r2SCAN run on NaPr2IrO6 (No. 14) finished: net moment without 4f moments = 0.00 μB per formula unit